Ti2WAl2 [C2/m], +1.2% biaxial strain in the (001) plane / GGA-PBEsol / density of states within about 0.2 eV of the Fermi level: 0.738 states/eV per atom / energy relative to the unstrained cell: 4.328 meV/atom / mean in-plane stress, positive in tension: 3.458 GPa
tetragonal LaMnAl6 [P4/mmm], ferromagnetic (110) sheets with alternating magnetization / r²SCAN / density: 3.759 g/cm³ / mean distance to the nearest neighbour: 2.643 Å